DFT results

formula	case	theory	remark	calculated change in the gap between the host-like VBM and CBM on doping [eV]
Pmc21 MgZnO2 doped with 2.6×10^21 cm^-3 Si on Mg sites (12.5% substitution)	ordered alloy, periodic array of neutral dopants, at the undoped r2SCAN lattice, no spin-orbit coupling	r²SCAN	the same calculation in HSE06 missed its lab check	-0.173
BAs (F-43m) with Be on 3.12% of the B sites (1.1×10²¹ cm⁻³)	periodic array of neutral dopants, at the undoped r2SCAN lattice, no spin-orbit coupling	TASK on r2SCAN geometries	the same calculation in HSE06 missed its lab check	-0.051
Te-substituted AlSb (F-43m, 3.12% Te occupancy on the Sb site, 5.4×10²⁰ cm⁻³)	periodic array of neutral dopants, at the undoped r2SCAN+rVV10 lattice, no spin-orbit coupling	LAK on r2SCAN geometries	the same calculation in HSE06 missed its lab check	0.004
Mg-substituted GaSb (F-43m, 3.12% Mg occupancy on the Ga site, 5.5×10²⁰ cm⁻³)	periodic array of neutral dopants, at the undoped r2SCAN+rVV10 lattice, no spin-orbit coupling	LAK on r2SCAN geometries	the same calculation in HSE06 missed its lab check	0.011
α-Ga2O3 (R-3c) doped with W on 3.12% of the Ga sites (1.3×10²¹ cm⁻³)	periodic array of neutral dopants, at the undoped r2SCAN lattice, site symmetry 3, no spin-orbit coupling	TASK on r2SCAN geometries	not checked against measurements; other states lie between the host-like edges	0.113
germanium (space group Fd-3m) with a substitutional titanium concentration of 1.4×10²¹ atoms/cm³ (3.12 at.%)	periodic array of neutral dopants, at the undoped r2SCAN lattice, no spin-orbit coupling, conduction band edge taken at L	r²SCAN	the same calculation in HSE06 missed its lab check; other states lie between the host-like edges; the band edge that is followed isn't the host's outermost in this method	0.412
2H-CdS (P6₃mc) doped with Br at 6.25% of the S sites (1.2×10²¹ Br per cm³)	periodic array of neutral dopants, at the undoped r2SCAN+rVV10 lattice, no spin-orbit coupling	r²SCAN	the same calculation in HSE06 missed its lab check	-0.073
Sn-doped GaAs (F-43m, 6.25% of As sites substituted, 1.4×10²¹ cm⁻³)	periodic array of neutral dopants, at the undoped r2SCAN lattice, no spin-orbit coupling	HSE06 on r2SCAN geometries	this method missed its lab check	-0.204
AlP (F-43m) with Si on 6.25% of the Al sites (1.5×10²¹ cm⁻³)	periodic array of neutral dopants, at the undoped r2SCAN lattice, no spin-orbit coupling	TASK on r2SCAN geometries	the same calculation in HSE06 missed its lab check	-0.104
Mn-doped ZnO (P63mc, 2.78% of Zn sites substituted, 1.2×10²¹ cm⁻³)	periodic array of neutral dopants, at the undoped r2SCAN lattice, no spin-orbit coupling	r²SCAN	not checked against measurements; other states lie between the host-like edges	0.086
Ta-doped InGaZnO4 (R3m, 4% of In sites, 4.9×10²⁰ cm⁻³)	crystal with Ga and Zn in separate layers, periodic array of neutral dopants, at the undoped r2SCAN lattice, no spin-orbit coupling	r²SCAN	the same calculation in HSE06 missed its lab check	-0.024
Zn2SnO4 (P4122) with 6.25% of the Zn sites occupied by Ga (1.5×10²¹ cm⁻³)	periodic array of neutral dopants, site beside 6 O, at the undoped r2SCAN lattice, site symmetry 2, no spin-orbit coupling	LAK on r2SCAN geometries	the same calculation in HSE06 missed its lab check; another form is close in energy, and other methods may prefer it	-0.037
2H-MoSe2 (P63/mmc) with Sb on 6.25% of the Se sites (2.0×10²¹ cm⁻³)	bulk layered crystal, periodic array of neutral dopants, at the undoped r2SCAN+rVV10 lattice, no spin-orbit coupling	TASK on r2SCAN+rVV10 geometries	the same calculation in HSE06 missed its lab check	-0.122
Hf-doped ZnO (P63mc, 6.25% of Zn sites substituted, 2.6×10²¹ cm⁻³)	periodic array of neutral dopants, at the undoped r2SCAN lattice, site symmetry 3m, no spin-orbit coupling	TASK on r2SCAN geometries	the same calculation in HSE06 missed its lab check; another form is close in energy, and other methods may prefer it	-0.382
molybdenum-doped In2O3 (Ia-3) containing 9.5×10²⁰ cm⁻³ of substitutional Mo_In (3.12% of that sublattice)	periodic array of neutral dopants, site beside 6 O, at the undoped r2SCAN lattice, site symmetry -3, no spin-orbit coupling	r²SCAN	the same calculation in HSE06 missed its lab check; another form is close in energy, and other methods may prefer it; dopant states pin the Fermi level, so the carrier count is an estimate	0.094
Ca-substituted GaSb (F-43m, 3.12% Ca occupancy on the Ga site, 5.5×10²⁰ cm⁻³)	periodic array of neutral dopants, at the undoped r2SCAN+rVV10 lattice, site symmetry 3m, no spin-orbit coupling	LAK on r2SCAN geometries	the same calculation in HSE06 missed its lab check; another form is close in energy, and other methods may prefer it	-0.059
Zn2SnO4 (P4122) with 6.25% of the Zn sites occupied by Si (1.5×10²¹ cm⁻³)	periodic array of neutral dopants, site beside 4 O, at the undoped r2SCAN lattice, site symmetry 2, no spin-orbit coupling	r²SCAN	the same calculation in HSE06 missed its lab check; another form is close in energy, and other methods may prefer it	-0.138
HfS2 (P-3m1) with Cl on 1.04% of the S sites (3.1×10²⁰ cm⁻³)	bulk layered crystal, periodic array of neutral dopants, at the undoped r2SCAN+rVV10 lattice, no spin-orbit coupling	TASK on r2SCAN+rVV10 geometries	the same calculation in HSE06 missed its lab check	-0.007
Zn-doped GaP (F-43m, 6.25% of Ga sites substituted, 1.5×10²¹ cm⁻³)	periodic array of neutral dopants, at the undoped r2SCAN lattice, no spin-orbit coupling	r²SCAN	the same calculation in HSE06 missed its lab check	-0.024
Cl-substituted CdTe (F-43m, 1.56% Cl occupancy on the Te site, 2.3×10²⁰ cm⁻³)	periodic array of neutral dopants, at the undoped r2SCAN+rVV10 lattice, no spin-orbit coupling	r²SCAN	the same calculation in HSE06 missed its lab check	-0.057
Be-doped AlAs (F-43m, 6.25% of Al sites substituted, 1.4×10²¹ cm⁻³)	periodic array of neutral dopants, at the undoped r2SCAN lattice, no spin-orbit coupling	TASK on r2SCAN geometries	the same calculation in HSE06 missed its lab check	-0.025
Zn-substituted InSb (F-43m, 1.56% Zn occupancy on the In site, 2.3×10²⁰ cm⁻³)	periodic array of neutral dopants, at the undoped r2SCAN+rVV10 lattice, no spin-orbit coupling	LAK on r2SCAN geometries	the same calculation in HSE06 missed its lab check	-0.007
Tl-doped InGaZnO4 (R3m, 6.25% of Ga sites, 7.7×10²⁰ cm⁻³)	crystal with Ga and Zn in separate layers, periodic array of neutral dopants, at the undoped r2SCAN lattice, no spin-orbit coupling	TASK on r2SCAN geometries	the same calculation in HSE06 missed its lab check	-0.215
P-4m2 InAlP2 doped with 1.4×10²¹ cm⁻³ Sn (12.5% of the Al sites)	ordered alloy, periodic array of neutral dopants, at the undoped r2SCAN lattice, no spin-orbit coupling	LAK on r2SCAN geometries	not checked against measurements; other states lie between the host-like edges	-0.025
HfS2(P-3m1):Br_S 1.04%, 3.1×10²⁰ cm⁻³	bulk layered crystal, periodic array of neutral dopants, at the undoped r2SCAN+rVV10 lattice, no spin-orbit coupling	TASK on r2SCAN+rVV10 geometries	the same calculation in HSE06 missed its lab check	-0.010
O-substituted AlP (F-43m, 3.12% O occupancy on the P site, 7.6×10²⁰ cm⁻³)	periodic array of neutral dopants, at the undoped r2SCAN lattice, site symmetry 3m, no spin-orbit coupling	LAK on r2SCAN geometries	not checked against measurements; other states lie between the host-like edges	0.042
O-substituted SiGe (F-43m, 1.56% O occupancy on the Si site, 3.7×10²⁰ cm⁻³)	ordered alloy, periodic array of neutral dopants, at the undoped r2SCAN lattice, site symmetry 3m, no spin-orbit coupling	LAK on r2SCAN geometries	not checked against measurements; another form is close in energy, and other methods may prefer it; other states lie between the host-like edges	0.096
GaAlAs2 (space group P-4m2) in which Si replaces 3.12% of the Ga atoms (3.4×10²⁰ cm⁻³)	ordered alloy, periodic array of neutral dopants, at the undoped r2SCAN lattice, no spin-orbit coupling	r²SCAN	the same calculation in HSE06 missed its lab check	-0.047
Mg-doped AlP (F-43m, 6.25% of Al sites substituted, 1.5×10²¹ cm⁻³)	periodic array of neutral dopants, at the undoped r2SCAN lattice, no spin-orbit coupling	LAK on r2SCAN geometries	the same calculation in HSE06 missed its lab check	-0.038
BN in the cubic F-43m structure with 3.12% of the N atoms replaced by O (2.7×10²¹ cm⁻³)	periodic array of neutral dopants, at the undoped r2SCAN lattice, no spin-orbit coupling	HSE06 on r2SCAN geometries	this method missed its lab check	-0.093
P-substituted ZnSe (F-43m, 3.12% P occupancy on the Se site, 6.9×10²⁰ cm⁻³)	periodic array of neutral dopants, at the undoped r2SCAN lattice, no spin-orbit coupling	TASK on r2SCAN geometries	the same calculation in HSE06 missed its lab check	-0.056
Sc-substituted GaAs (F-43m, 3.12% Sc occupancy on the Ga site, 6.9×10²⁰ cm⁻³)	periodic array of neutral dopants, at the undoped r2SCAN lattice, no spin-orbit coupling	HSE06 on r2SCAN geometries	this method missed its lab check	0.117